formula, symmetry, case, method, remark, result
bixbyite In2O3, Ia-3, "Ga on In's site next to interstitial F, charge 0, spin 1/2, on the In site with 6 O at a mean 2.18 Å, about C1 symmetry, nucleus: O with 1 Ga at 1.95 Å and 2 In at 2.24 to 2.32 Å, with the most spin", r²SCAN on HSE06 geometries, in a test radical the isotropic part was over 25% off the all-electron value, isotropic ¹⁷O hyperfine coupling a -100 MHz; axial ¹⁷O hyperfine coupling b (A∥ = a + 2b) -120 MHz
excess oxygen atom in a-Zr₄₁Si₁₁N₄₈, -, "single supercell, highest saddle of the minimax percolating path, d(Zr) = 2.04, 2.06 Å, d(Si) = 2.36 Å, ZPE-uncorrected", PBEsol on rescaled r²SCAN geometries, "not checked against measurements; a most stable site has a host atom moved to another place, and a lower one may have been missed; for H in metallic glasses such barriers are mostly above the measured ones; a learned potential made the glass", activation energy of diffusion 2.22 eV
adsorbate-free (111) surface of CoSi₂ with Si/Co/Si as its top three atomic layers, -, "surface Si atom (bonded to 3 Co and 2 Si, and to F of the adsorbate; 0.3 Å below the adsorbate-free surface's top heavy atom; one of 2 alike) beside intact adsorbed MoF6, θ = 0.91 nm⁻²", RPBE ΔSCF on r²SCAN+rVV10 geometries, "its lab check passed, but had no case like this; partly dissociated, with a bond stretched by over 18%; at best metastable, as a reacted form is lower", "core-level Si 2p3/2 binding energy (from the Fermi level, calibrated to one measured line) 100.19 eV; core-level Si 2p3/2 binding-energy shift (relative to the substrate's own line) 0.70 eV"
adsorbate-free Ru(0001) surface, -, "ordered monolayer of the carboxylic acid C7H5F9O2 (R-COOH → RCOO* + ½ H2, R = 1H,1H,2H,2H-perfluorohexyl), 2-molecule cell, 3.17 molecules/nm²", BEEF-vdW on rev-vdW-DF2 geometries, this kind of calculation missed its lab check; such changes were mostly too negative, change in work function on coating 0.72 eV
"amorphous mixed oxide of indium, gallium and zinc in the atomic proportions 2:1:2", -, "Ga atom (neighbours O at 1.84, 1.86, 1.87 and 1.89 Å; nearest metal In at 2.96 Å), melt-quench model no. 5, without defects", HSE06 ΔSCF on r²SCAN geometries, not checked against measurements; a learned potential made the glass, core-level Ga 2p binding-energy shift (relative to its element's mean in the defect-free film) -0.02 eV
monoclinic HfO2, P21/c, "vanadium (V, which isn't a vacancy) on Hf's site, charge 0, spin 1/2, about C1 symmetry, nucleus: V with 7 O at 1.84 to 2.34 Å, part of the defect and with the most spin", HSE06, -, net spin on the atom (in its Voronoi cell) 1.022 electrons; net s spin on the atom (in its PAW sphere) 0.007 electrons; net p spin on the atom (in its PAW sphere) 0.008 electrons; net d spin on the atom (in its PAW sphere) 0.998 electrons
Q³ α-cristobalite SiO₂(101) surface (4.9 SiOH nm⁻²), -, "band of the Si-O stretch of OH bonded to Hf and Si (one mode per cell) at the reacting site after the step Si-O-H* + HfCl4 → Si-O-HfCl3* + HCl (earlier: SiCl4 binds at O-H and loses Cl as HCl, then H2O replaces the grafted group's Cl with OH, releasing HCl (three times)), cell covering 1.6 square nanometres", rev-vdW-DF2, such values missed their lab check in r2SCAN+rVV10; the product may have lower forms, harmonic wavenumber 807 cm-1
tantalum (Ta), #136, "vacancy-trapped boron, energetically preferred Ta site, 10 Ta in the coordination shell of B", RPBE on rescaled r²SCAN geometries, not checked against measurements, "binding energy of interstitial B to the vacancy (positive if they attract, without zero-point energy) 1.59 eV; binding energy of interstitial B to the vacancy (positive if they attract, with zero-point energy from r2SCAN) 1.65 eV"
wurtzite gallium nitride, -, "Ca_Ga-F_N associate, charge state 0, total spin 1/2, approximate point group C1", r²SCAN on HSE06 geometries, this charge is never the stable one, net spin on all the Ca atoms 0.07 electrons; net spin on all the F atoms 0.10 electrons; net spin on all the Ga atoms 0.48 electrons; net spin on all the N atoms 0.35 electrons
bare ZrN(100), -, "etch step *Zr + *NH2 + HCl(g) → *Zr-Cl + NH3(g) (HCl turning NH2 into NH3; once the site has reacted with 2 HCl), 1.36 nm² cell", RPBE//r²SCAN+rVV10, not checked against measurements; a barrierless path may exist; a higher saddle may lie on the way; the saddle covers only a later part of the step, activation barrier (from the adsorbed state) 0.37 eV; transition-state energy (relative to the separated reactants) -0.03 eV
4H-silicon carbide, -, "Si_C-Hᵢ associate, h configuration on the C sublattice, M(q = +1) = 0 μ_B, M(q = 0) = 1 μ_B, with the q = +1 state metastable", r2SCAN, one charge is never the lowest (negative U); this method missed its lab check, transition level above valence band (+1/0) 1.59 eV; transition level below conduction band (+1/0) 1.02 eV
hydrogen-terminated silicon (100)-(2×1) with one hydrogen atom at each end of every dimer, -, "band of the C-C stretch of CH3 bonded to C (mixed with the rock of CH3 bonded to C; bend of CH bonded to two C and Ru; the lower in wavenumber of 2 such; one mode per cell) at the reacting site after the step Si-H* + Ru(EtCp)(dmpd) → Si-Ru(EtCp)* + Hdmpd (dmpd = 2,4-dimethylpentadienyl), cell covering 1.2 square nanometres", r²SCAN+rVV10, the product may have lower forms, mean length of the stretching bonds 1.522 Å; Cartesian force constant between the bond's two atoms (along the bond) 18.6 eV/Å²; share of the named motion in the band 37 %
MoO(OH)Br₂ on the Si-terminated (110) surface of Mo₅Si₃, -, -, r²SCAN+rVV10//rev-vdW-DF2, "the same calculation in rev-vdW-DF2 missed its lab check; some starts fell apart, so it may be short-lived", "formation energy (against Mo(s), HBr(g), H2O(g) and H2(g)) -4.51 eV"
beta-Ga₂O₃ (010) (clean surface), -, "surface O atom (bonded to 3 Ga; 0.1 Å above the adsorbate-free surface's top heavy atom) beside reacted TaCl5 (split into Cl4Ta (on Ga and O) and Cl (on Ga)), θ = 0.73 nm⁻²", r²SCAN ΔSCF on r²SCAN+rVV10 geometries, "its lab check passed, but had no case like this; the surface is metastable, as it has a lower form; other products may be lower", "core-level O 1s binding energy (from the vacuum level of the adsorbate-free surface, calibrated to one measured line) 536.38 eV; core-level O 1s binding-energy shift (relative to the substrate's own line) 0.04 eV; initial-state part of the O 1s shift (relative to the substrate's own line) 0.18 eV; final-state (screening) part of the O 1s shift (relative to the substrate's own line) -0.14 eV"
titanium trialuminide (Al₃Ti), #139, "Cᵢ-V_Al associate, Al(4d) vacancy, DO22 structure", RPBE + defect scattering theory, not checked against measurements, residual resistivity in the dilute limit (averaged over directions) 25.0 μΩ cm per at.%
gas-phase ligand-exchange reaction SiF₄ + TiCl₄ → SiClF₃ + TiCl₃F, -, -, r²SCAN-D4//ωB97X-D3(BJ), not checked against measurements, "activation enthalpy at 298 K (from separated reactants, singlet path) 85.3 kJ/mol"
elementary step *CH₃OH → *CH₃O + *H over Sc/Si-terminated ScSi(010) (lattice parameters ordered c < a < b), -, -, optB88-vdW//rev-vdW-DF2, the same calculation in rev-vdW-DF2 missed its lab check, activation barrier from the adsorbed reactant 0.41 eV; energy of the transition state relative to the gas-phase reactant -0.59 eV
"Zr(NEtMe)4 adsorbed on hydroxylated bixbyite Y2O3(111), with 3.1 bridging OH per nm²", -, "coverage 0.52 per nm², intact", r²SCAN+rVV10, -, net Bader charge on the adsorbate -0.15 e; vacuum level shift on adsorption 0.22 eV
"Ca/Si co-substituted GaN in the layered hexagonal phase, kept flat, with cation-site fractions of 16.7% and 16.7%, respectively", -, "in-plane lattice fixed to that of wurtzite (0001) at 0% biaxial strain, one Ga₃₂Ca₈Si₈N₄₈ special quasirandom structure", LDA, not checked against measurements, lattice constant a 3.207 Å; lattice constant c 5.053 Å
the gas-phase dissociative ionization e⁻ + GaH2(hmds) → GaH2⁺ + hmds + 2 e⁻, -, hmds: bis(trimethylsilyl)amido, PBE0-D3(BJ)//ωB97X-D3(BJ), not checked against measurements, thermochemical threshold energy at 0 K 11.01 eV
zinc telluride (ZnTe), #216, "tensile axis ∥ [110], all other σ_ij = 0", r2SCAN, -, strain energy (at 1% tensile strain) 0.7 meV/atom; strain energy (at 2.5% tensile strain) 3.8 meV/atom; strain energy (at 5% tensile strain) 14.0 meV/atom; strain energy (at 7.5% tensile strain) 29.6 meV/atom; strain energy (at 10% tensile strain) 49.6 meV/atom; strain energy (at 12.5% tensile strain) 73.1 meV/atom
hafnium disilicide (HfSi₂), #63, "Oᵢ-V_Si associate, Si vacancy at Wyckoff 4c, nearest Si neighbor at 2.58 Å", r2SCAN, not checked against measurements, "formation energy relative to that of O's most stable site (extreme Hf-rich limit, where a native defect costs no energy) 0.81 eV; formation energy relative to that of O's most stable site (extreme Si-rich limit, where a native defect costs no energy) 1.38 eV; formation energy relative to that of O's most stable site (chemical potentials midway between their two extremes) 0.81 eV"
β-Si₃N₄(0001) with surface densities of 6.0 nm⁻² for OH and 6.0 nm⁻² for NH, -, "band of the N-H stretch of hydrogen-bonded NH bonded to two Si (one mode per cell) at the reacting site after the step O-H* + HfCl4 → O-HfCl3* + HCl, cell covering 1.5 square nanometres", PBEsol, "not checked against measurements; the product may have lower forms; rough, from few k-points", "infrared intensity (per cell, summed over both in-plane directions) 190 km/mol"
titanium disilicide (TiSi₂), #63, "aluminum impurity atoms dissolved, chemical potentials bounded by the elemental phases or spontaneous vacancy formation, competing compounds not considered", PBEsol on r²SCAN geometries, the same calculation in r2SCAN missed its lab check, "equilibrium activation energy of diffusion by Si vacancies, from its most stable site (Ti-rich) 0.82 eV; equilibrium activation energy of diffusion by Si vacancies, from its most stable site (Si-rich) 1.83 eV"
the gas-phase ligand exchange RuHCl(CO)3 + SiH4 → RuH2(CO)3 + SiH3Cl, -, -, transition-state theory with Eckart tunneling on PBE0-D3(BJ)//ωB97X-D3(BJ), "not checked against measurements; overstated, as the saddle lies below the reactants", "log10 of the rate constant in cm³ molecule⁻¹ s⁻¹ (100 °C, high-pressure limit) -14.4; log10 of the rate constant in cm³ molecule⁻¹ s⁻¹ (200 °C, high-pressure limit) -14.3; log10 of the rate constant in cm³ molecule⁻¹ s⁻¹ (300 °C, high-pressure limit) -14.2; log10 of the rate constant in cm³ molecule⁻¹ s⁻¹ (400 °C, high-pressure limit) -14.1"
adsorbate-free Al(111) surface, -, "ordered monolayer of the amine C8H19N (R-NH2 → RNH2*, R = octyl), 2-molecule cell, 4.15 molecules/nm²", rev-vdW-DF2, not checked against measurements; a thicker slab binds a little more weakly, "reaction energy per molecule (from the uncoated surface and the gas, negative if favourable) -1.26 eV; reaction energy per area (from the uncoated surface and the gas, negative if favourable) -5.2 eV/nm²"
cleavage of the Si–N bond of the silicon nitride cluster model SiF₃-NHSiH₃ by H₃PO₄ in aqueous solution, -, "microsolvated by 2 extra waters, 1 mol/L etchant, associative route", ωB97M-V/SMD//B3LYP-D4, "this method missed its lab check; rough, as its top isn't a saddle; ωB97M-V's Si-N barriers are far below those from measured etch rates", "Gibbs energy barrier at 25 °C (largest rise from the reactants or any minimum reached first, even off the path) 47.3 kJ/mol; log10 of the Eyring rate per bond in s⁻¹ (25 °C, 1 mol/L of etchant) 4.5"
germanium-I, -, "Ru_Ge defect, at the measured lattice, charge -1, spin 1/2, about C3v symmetry, nucleus: Ge with 4 Ge at 2.44 to 2.45 Å, 10.16 Å from the atom with the most spin, mean of 3 alike", HSE06, sensitive to the k-mesh; the isotropic part lacks core polarization, principal ⁷³Ge hyperfine value (smallest in size) -9.49 MHz; principal ⁷³Ge hyperfine value (middle in size) -9.60 MHz; principal ⁷³Ge hyperfine value (largest in size) -10.4 MHz
CH₃CH(CH₃)OH adsorbate on Ir(111) with an existing adlayer of 1.9 C5H4Me per nm², -, 1.61 nm² of surface per periodic cell, rev-vdW-DF2, -, net Bader charge on the adsorbate -0.07 e; work function change on adsorption 0.10 eV; highest harmonic wavenumber of the adsorbate 3319 cm-1
molybdenum (Mo), #229, "pair of substitutional manganese atoms on the Mo sublattice, 108-site supercell, 2.78 Å apart, on lattice sites 2.73 Å apart, sharing no host neighbours, parallel moments", r2SCAN, "not checked against measurements; the functionals find different magnetic states; this functional magnetizes the host in some of these cells, perhaps spuriously", energy of another magnetic state above this one (with antiparallel moments) 0.114 eV
the reaction TiCpCl3* → TiCpCl2* + Cl* on Al-terminated γ-TiAl(110) precovered with 7.3 CH3 per nm², -, 1.37 nm² cell, r²SCAN+rVV10//rev-vdW-DF2, the same calculation in rev-vdW-DF2 missed its lab check on clean surfaces' barriers; the surface itself rearranges; the energy of spin polarization is rev-vdW-DF2's; counts from the reactant's rearranged layer; the slab's lower magnetic state isn't used; the clean surface's value is doubtful, "energy of the transition state less that on the clean surface, both relative to the gas 0.98 eV"
non-crystalline In-Zn oxide of metal composition In:Zn = 1:3, -, "H atom (neighbours In at 1.76 Å (which has 4 O); nearest O at 2.56 and 2.76 Å) at interstitial H (charge -1; as H on metal; nearest metals In at 1.8 Å, Zn at 2.5 Å, Zn at 2.6 Å, Zn at 2.7 Å and Zn at 3.2 Å)", r2SCAN, "such values missed their lab check, which had only other elements; a learned potential made the glass; usually not the lowest form at this charge", quadrupole coupling C_Q of ²H 0.055 MHz; field-gradient asymmetry η 0.12